Computed values

At the DFT-PBE level, BaMgOS in R3m shows a volume of 21 Å³ per atom. At the DFT-PBEsol level, Tl3ClBr2 in P-6m2 shows a calculated Eg (direct) of 2.009 eV. At the DFT-PBE level, LaReZn2 in P4/mmm shows an average band velocity magnitude at EF of 3.172 10⁵ m/s. According to MACE-MPA-0 (machine-learned potential), ordered Hf0.75Ti0.25C in Cmmm has a ΔEf of -1.0 eV/atom. At the DFT-r2SCAN level, Ag2PdAl in F-43m shows an electronic DOS in a window of about ±0.2 eV centered on the Fermi energy of 0.304 states/eV per atom and an average band velocity magnitude at EF of 12.08 10⁵ m/s. According to PBE+D3(BJ), ordered GaTe0.5Se0.5 in P-3m1 (+1.5% uniaxial strain parallel to [1-100]) (remark: without LO-TO splitting) has a highest-frequency Γ mode without LO–TO splitting of 291 1/cm. According to r2SCAN0, ordered Mg0.5Zn0.5O in P3m1 (P3m1 site ordering, fraction of unlike pairs = 17%) has a calculated E_gap of 4.2 eV. As measured, Mg0.5Zn0.5O (alloy) has a band gap of 4.5 eV (film). At the MACE-MPA-0 (machine-learned potential) level, Cd2HgF6 in P-3m1 (-1.5% biaxial strain in the (0001) plane) shows a volume of 14 Å³ per atom. At the DFT-PBE level, δ′-NbN in P6_3/mmc (relaxed from P63/mmc polymorph 2) shows a ΔEf of -1.2 eV/atom. As measured, NbN (phase not stated) has a formation enthalpy of -56.2 kcal/mol (298 K). According to SevenNet-l3i5 (machine-learned potential), ordered Sr0.5Ca0.5SnO3 in Imm2 has a ΔEf of -2.2 eV/atom. According to r2SCAN+rVV10, VW3Se4Te4 in P3m1 has a calculated density of 8.560 g/cc, an average nearest-neighbor distance of 2.591 angstrom, an a of 3.428 angstrom, a lattice parameter c of 27.23 angstrom and an average distance from the V site to its 6 nearest neighbors of 2.588 angstrom. According to DFT (LDA), Sc2In2GaN5 in Imm2 has a volume of 11 Å³ per atom.